Simulation summary

At the HSE06-D3//r2SCAN+rVV10 level, CoCp(CO)2 adsorbed on Si(110), with one H on each top Si atom (coverage 0.80 per nm², intact) (remark: not checked against measurements) shows an Ead (negative values indicate attraction to the surface) of -0.49 eV.
According to HSE06-D3//r2SCAN+rVV10, ZrCl4 adsorbed on unpassivated 4H-SiC(11-20) (intact molecule, surface coverage 0.93 nm^-2) (remark: the same calculation in r2SCAN+rVV10 missed its lab check) has an Ead (negative values indicate attraction to the surface) of -3.57 eV.
At the RPBE//rev-vdW-DF2 level, Nb(CH3)3Cl2 adsorbed on Si-terminated NbSi2(10-12) precovered with 6.5 CH3 per nm² (1.53 nm² cell) (remark: the same calculation in rev-vdW-DF2 missed its lab check on clean surfaces; the surface itself rearranges; may include a further rebuilding of the surface) shows an adsorption energy, with more negative values meaning stronger binding of 0.27 eV.
According to r2SCAN+rVV10//rev-vdW-DF2, Al(CH3)3 on the (0001) face of ruthenium precovered by N,N′-dimethylacetamidinate at 3.1 per nm² (1.59 nm² cell, Me-amd: N,N'-dimethylacetamidinate) (remark: the same calculation in rev-vdW-DF2 missed its lab check on clean surfaces; a pose with a barely broken bond is lower; an adsorbed state may be short-lived; it may split as it lands) has an adsorption energy, with more negative values meaning stronger binding of -0.57 eV.
At the r2SCAN+rVV10//rev-vdW-DF2 level, Si3H8 on TaSi2(10-12) with Si termination and an Cl precoverage of 7.9 per nm² (1.53 nm² surface supercell) (remark: the same calculation in rev-vdW-DF2 missed its lab check on clean surfaces; the surface itself rearranges; the layer rearranges into a lower form than its reference; an adsorbed state may be short-lived; it may split as it lands; may include a further rebuilding of the surface) shows an adsorption energy, with more negative values meaning stronger binding of -0.40 eV.
According to RPBE//rev-vdW-DF2, N2O on Rh(111) with 1.9 preadsorbed MeCp ligands per nm² (1.57 nm² surface supercell) (remark: the same calculation in rev-vdW-DF2 missed its lab check on clean surfaces) has an adsorption energy, with more negative values meaning stronger binding of 0.16 eV.
At the rev-vdW-DF2 level, CpH/Ir(100) (remark: this method missed its lab check) shows an adsorption energy, with more negative values meaning stronger binding of -3.05 eV and a ΔE_form (ref. CH4(g) and H2(g)) of 2.95 eV.
At the optB88-vdW//rev-vdW-DF2 level, Si3H8 on iPr-dad-precovered Ni/Si-terminated NiSi(111) (0.6 iPr-dad/nm²) (1.54 nm² cell, iPr-dad: 1,4-diisopropyl-1,4-diazabutadiene) (remark: the same calculation in rev-vdW-DF2 missed its lab check on clean surfaces; an adsorbed state may be short-lived) shows an adsorption energy, with more negative values meaning stronger binding of -0.79 eV.
At the rev-vdW-DF2 level, CH3CH(CH3)OH on the (111) surface of platinum (remark: this method missed its lab check) shows an adsorption energy, with more negative values meaning stronger binding of -0.75 eV and a formation energy E_f with respect to gaseous CH4, H2O and H2 of 1.38 eV.
At the r2SCAN+rVV10 level, RuO4 adsorbed on bare GaN(10-10) (coverage 1.01 per nm², intact) (remark: not checked against measurements; the gap nearly closes, so it's sensitive to the cell and method; at best metastable, as a reacted form is lower in r2SCAN+rVV10) shows an Ead (negative values indicate attraction to the surface) of -2.26 eV.
At the r2SCAN+rVV10//rev-vdW-DF2 level, SiH2I2 on Mo3Si(110) with Si termination and an F precoverage of 14.8 per nm² (1.35 nm² surface supercell) (remark: the same calculation in rev-vdW-DF2 missed its lab check on clean surfaces; the surface itself rearranges; the layer rearranges into a lower form than its reference; an adsorbed state may be short-lived; it may split as it lands; may include a further rebuilding of the surface) shows an adsorption energy, with more negative values meaning stronger binding of -0.43 eV.
At the HSE06-D3//r2SCAN+rVV10 level, GaMe3 adsorbed on β-Si3N4(0001) with 6.0 Cl and 6.0 NH per nm² (intact molecule, surface coverage 0.67 nm^-2) (remark: not checked against measurements; at best metastable, as a reacted form is lower in r2SCAN+rVV10) shows an Ead (negative values indicate attraction to the surface) of -0.43 eV.
At the optB88-vdW//rev-vdW-DF2 level, NiCp(NO) adsorbed on Si-terminated NiSi2(111) precovered with 5.2 I per nm² (1.15 nm² surface supercell) (remark: the same calculation in rev-vdW-DF2 missed its lab check on clean surfaces; an adsorbed state may be short-lived) shows an adsorption energy, with more negative values meaning stronger binding of -0.82 eV.
At the optB88-vdW//rev-vdW-DF2 level, the Al(CH3)2Cl/Al3Sc(111) adsorption system (Al/Sc-terminated, 16.4 Al/nm² preadsorbed) (1.16 nm² surface supercell) (remark: the same calculation in rev-vdW-DF2 missed its lab check on clean surfaces; the surface itself rearranges; an adsorbed state may be short-lived) shows an adsorption energy, with more negative values meaning stronger binding of -1.53 eV.
According to RPBE//rev-vdW-DF2, CH2CHCCH adspecies on the Al termination of Ni2Al3(10-11) (remark: the same calculation in rev-vdW-DF2 missed its lab check) has an adsorption energy, with more negative values meaning stronger binding of -2.66 eV and a ΔE_form (ref. CH4(g) and H2(g)) of 4.46 eV.
According to rev-vdW-DF2//r2SCAN+rVV10, dicobalt hexacarbonyl tert-butylacetylene adsorbed on bare Cu2O(111) (coverage 0.81 per nm², intact) (remark: not checked against measurements; partly dissociated, with a bond stretched by over 18%; the surface is metastable, as it has a lower form; a bond of the surface opens) has an Ead (negative values indicate attraction to the surface) of -1.30 eV.
According to rev-vdW-DF2, cyclo[CH(SiI3)CHCHCHCH]* on Co/Si-terminated CoSi2(110) (remark: this method missed its lab check) has an adsorption energy, with more negative values meaning stronger binding of -1.76 eV and an energy of formation from HI(g), SiH4(g), CH4(g) and H2(g) of 2.05 eV.
At the r2SCAN+rVV10//rev-vdW-DF2 level, AlCl3 adsorbed on Al-terminated γ-TiAl(110) precovered with 3.7 CH3CH(CH3)O per nm² (1.37 nm² surface supercell) (remark: the same calculation in rev-vdW-DF2 missed its lab check on clean surfaces; the layer rearranges into a higher form than its reference, and a lower one may exist; an adsorbed state may be short-lived; the search may have missed a lower arrangement of the layer; the slab's lower magnetic state isn't used) shows an adsorption energy, with more negative values meaning stronger binding of -1.89 eV and an E_ads − E_ads(clean surface), positive if weaker of 0.23 eV.
At the r2SCAN+rVV10 level, HSiMe3 adsorbed on clean Cu(100) (intact molecule, surface coverage 0.99 nm^-2) (remark: this method missed its lab check) shows an Ead (negative values indicate attraction to the surface) of -0.76 eV.
According to r2SCAN+rVV10//rev-vdW-DF2, C2H6 adsorbed on Al/Ru-terminated RuAl(110) (remark: the same calculation in rev-vdW-DF2 missed its lab check; the slab's lower magnetic state isn't used) has an adsorption energy, with more negative values meaning stronger binding of -0.45 eV and a ΔE_form (ref. CH4(g) and H2(g)) of 0.35 eV.
According to RPBE//rev-vdW-DF2, Ni(CO)4 adsorbed on the mixed aluminum/nickel-terminated (110) face of NiAl already covered with 10.7 hydrogen atoms per square nanometer (0.94 nm² surface supercell) (remark: the same calculation in rev-vdW-DF2 missed its lab check on clean surfaces; the layer rearranges into a higher form than its reference, and a lower one may exist) has an adsorption energy, with more negative values meaning stronger binding of 0.49 eV and an E_ads − E_ads(clean surface), positive if weaker of 0.89 eV.
At the r2SCAN+rVV10//rev-vdW-DF2 level, HCl adsorbed on Ni-terminated δ-Ni2Si(100) (axes b < a < c) precovered with 11.5 H per nm² (1.05 nm² cell) (remark: the same calculation in rev-vdW-DF2 missed its lab check on clean surfaces; an adsorbed state may be short-lived) shows an adsorption energy, with more negative values meaning stronger binding of -0.38 eV and an E_ads − E_ads(clean surface), positive if weaker of 0.22 eV.
At the RPBE//rev-vdW-DF2 level, Mo(CH2CHCH2)4 on O-precovered Mo(110) (9.1 O/nm²) (1.75 nm² surface supercell) (remark: the same calculation in rev-vdW-DF2 missed its lab check on clean surfaces) shows an adsorption energy, with more negative values meaning stronger binding of 0.49 eV.
At the ωB97M-V//r2SCAN+rVV10 level, CHF3/α-cristobalite SiO2(101) with 4.9 F nm⁻² (intact molecule, surface coverage 0.61 nm^-2) (remark: not checked against measurements) shows an Ead (negative values indicate attraction to the surface) of -0.26 eV.
At the RPBE-D3//r2SCAN+rVV10 level, hexafluoroacetylacetone (enol) adsorbed on bare bixbyite In2O3(111) (intact molecule, surface coverage 0.56 nm^-2) (remark: not checked against measurements) shows an Ead (negative values indicate attraction to the surface) of -1.23 eV.
At the HSE06-D3//r2SCAN+rVV10 level, SiH3(NMe2) adsorbed on bare diamond(100), with symmetric dimers (2×1) (intact molecule, surface coverage 0.99 nm^-2) (remark: the same calculation in r2SCAN+rVV10 missed its lab check; at best metastable, as a reacted form is lower in r2SCAN+rVV10) shows an Ead (negative values indicate attraction to the surface) of -0.50 eV.
At the RPBE-D3//r2SCAN+rVV10 level, PH3 adsorbed on Cl-terminated Ge(111), with one Cl on each top Ge atom (intact molecule, surface coverage 0.80 nm^-2) (remark: not checked against measurements) shows an Ead (negative values indicate attraction to the surface) of -0.15 eV.
According to rev-vdW-DF2, SiH3CH3* on Si-terminated tetragonal MoSi2(112) with Cl* preadsorbed at 8.1 nm⁻² (1.24 nm² surface supercell) (remark: this method missed its lab check on clean surfaces; the surface itself rearranges; the layer has a lower arrangement that the search missed; may include a further rebuilding of the surface) has an adsorption energy, with more negative values meaning stronger binding of -0.33 eV and an E_ads − E_ads(clean surface), positive if weaker of -0.01 eV.
According to rev-vdW-DF2//r2SCAN+rVV10, ZrCl4 adsorbed on AlN(10-10) whose surface Al and N atoms each bind a single F and a single H, respectively (intact molecule, surface coverage 1.08 nm^-2) (remark: not checked against measurements) has an Ead (negative values indicate attraction to the surface) of -1.10 eV.
At the RPBE-D3//r2SCAN+rVV10 level, Si2Cl6 adsorbed on chlorinated rutile TiO2(110), with 2.6 terminal Cl and 2.6 bridging Cl per nm² (coverage 0.87 per nm², intact) (remark: not checked against measurements; depends on the slab's thickness) shows an Ead (negative values indicate attraction to the surface) of -0.59 eV.
At the RPA+rSE@PBEsol//r2SCAN+rVV10 level, the RuO4 + chlorinated monoclinic HfO2(-111) system with 2.3 terminal and 6.9 bridging Cl per nm² (intact molecule, surface coverage 0.76 nm^-2) (remark: not checked against measurements) shows an Ead (negative values indicate attraction to the surface) of -0.37 eV.
According to ωB97M-V//r2SCAN+rVV10, HBr adsorbed on bare zinc-blende ZnS(110) (coverage 0.82 per nm², intact) (remark: the same calculation in r2SCAN+rVV10 missed its lab check; at best metastable, as a reacted form is lower in r2SCAN+rVV10) has an Ead (negative values indicate attraction to the surface) of -0.43 eV.